Ga2AlAs3 (Cm) by GFN1-xTB (tight binding) => total energy minus that of the Cmc21 configuration in which 33% of pairs are unlike -4.040 meV per atom